porous organosilicate glass (SiCOH) with two methyl groups to three Si (modelled as Si27C18O45H54), one H2 molecule, at one cell's lowest site, centred 2.8 Å from the nearest atom of the undisturbed glass, closest contact H to H 2.78 Å; r2SCAN+rVV10 (remark: not checked against measurements; the glass is a bond-switching model); solution energy (from the free gas, negative if bound) -0.09 eV; zero-point correction to the solution energy 0.04 eV